Calculated properties

SiO2 on 4H-SiC(1-100), C atom (bonded to 3 Si at 1.78 to 1.79 Å; 3.4 Å from the defect's centre; 1.2 Å into the 4H-SiC from the interface) at interstitial C (charge -1; spin moment 1 μB; 1.2 Å into the amorphous SiO2 from the interface) in a stack | HSE06 (remark: one small model of the interface) | ground-state C partial charge from intrinsic atomic orbitals -1.21 e